| compound | case | functional | remark | result |
|---|---|---|---|---|
| fluorine-passivated Ge(100)-2×1 surface with one fluorine atom on each dimer atom | etch step (*Ge)GeF3 + HF(g) → *GeH + GeF4(g) (HF breaking the last Ge-Ge back bond; once the site has reacted with 2 F2), 1.28 nm² supercell | HSE06-D3(BJ)//r2SCAN+rVV10 | r2SCAN+rVV10 missed its lab check on barriers; may include the relief of strain in an etched pit; other bonds change too | E(TS) − E(adsorbed products) 1.69 eV |
| a-In–Ga–Zn–O with cation ratio In:Ga:Zn = 2:1:1 | O atom (bonded to 3 In and 1 Ga; 2.92 Å from the defect) at an O vacancy with one H 2.1 Å away (charge -1; as H on metal; the missing O was bonded to 2 In and 1 Ga; the metals nearest to the vacant site are Ga at 1.5 Å, In at 1.7 Å, In at 2.3 Å, Ga at 3.8 Å and In at 3.9 Å) | DFT (r2SCAN) | such values missed their lab check; a learned potential made the glass; metals trap two of the electrons, and in HSE06 such forms are almost never as stable as charge +1 | NQCC C_Q for ¹⁷O 1.48 MHz; electric-field-gradient (EFG) asymmetry η 0.77 |